Calculated properties

Within RPBE//r2SCAN+rVV10, a neutral Sn atom on Ga's site in bare GaN(0001)-2×2 surface with Ga adatoms (1.05 nm² supercell) (remark: r2SCAN+rVV10 missed its lab check; the polar slab has an unscreened field) is found to have a segregation energy from the fifth atomic layer to the top atomic layer (a site that bears an adatom) (negative if favourable) of -1.94 eV, a segregation energy from the fifth atomic layer to the top atomic layer (a threefold site) (negative if favourable) of -1.80 eV and a segregation energy from the fifth atomic layer to the third atomic layer (negative if favourable) of -0.27 eV.
A neutral Ga atom on In's site in bare InN(0001)-2×2 surface with In adatoms (1.30 nm² supercell) was studied in rev-vdW-DF2//r2SCAN+rVV10 (remark: r2SCAN+rVV10 missed its lab check), where its segregation energy from the fifth atomic layer to the top atomic layer (a site that bears an adatom) (negative if favourable) equals 0.08 eV.
A neutral O atom on N's site in bare GaN(0001̄)-2×2 surface with Ga adatoms (1.05 nm² supercell) was studied in r2SCAN+rVV10 (remark: this method missed its lab check; includes a rearrangement of the surface; the polar slab has an unscreened field; the reference has a trapped carrier, so it depends on that one's depth), where its segregation energy from the fifth atomic layer to the top atomic layer (a site that bears an adatom) (negative if favourable) equals -0.66 eV and its segregation energy from the fifth atomic layer to the third atomic layer (negative if favourable) equals -0.33 eV.
A neutral C atom on N's site in bare GaN(0001̄)-2×2 surface with Ga adatoms (1.05 nm² supercell) was studied in rev-vdW-DF2//r2SCAN+rVV10 (remark: r2SCAN+rVV10 missed its lab check; the polar slab has an unscreened field), where its segregation energy from the fifth atomic layer to the top atomic layer (a site that bears an adatom) (negative if favourable) equals -0.60 eV, its segregation energy from the fifth atomic layer to the top atomic layer (a threefold site) (negative if favourable) equals -0.34 eV and its segregation energy from the fifth atomic layer to the third atomic layer (negative if favourable) equals -0.30 eV.
Within RPBE//r2SCAN+rVV10, a neutral Be atom on Ga's site in N-adatom 2×2 surface of GaN(0001), covered with H (1.05 nm² supercell) (remark: r2SCAN+rVV10 missed its lab check; includes a rearrangement of the surface; may include the trapping of the dopant's carrier; the polar slab has an unscreened field) is found to have a segregation energy from the fifth atomic layer to the top atomic layer (a site that bears an adatom) (negative if favourable) of -0.41 eV and a segregation energy from the fifth atomic layer to the third atomic layer (negative if favourable) of -0.69 eV.
A neutral Ca atom on Ga's site in clean GaN(0001)-2×2 with Ga adatoms (1.05 nm² cell) was studied in r2SCAN+rVV10 (remark: this method missed its lab check; includes a rearrangement of the surface; the polar slab has an unscreened field), where its segregation energy from the fifth atomic layer to the top atomic layer (a site that bears an adatom) (negative if favourable) equals -1.41 eV, its segregation energy from the fifth atomic layer to the top atomic layer (a threefold site) (negative if favourable) equals -2.04 eV and its segregation energy from the fifth atomic layer to the third atomic layer (negative if favourable) equals -0.02 eV.
A neutral Mg atom on Ga's site in N-adatom 2×2 surface of GaN(0001), covered with H (1.05 nm² supercell) was studied in RPBE//r2SCAN+rVV10 (remark: r2SCAN+rVV10 missed its lab check; the dopant has lost some of that site's bonds; the polar slab has an unscreened field), where its segregation energy from the fifth atomic layer to the top atomic layer (a site that bears an adatom) (negative if favourable) equals -0.31 eV.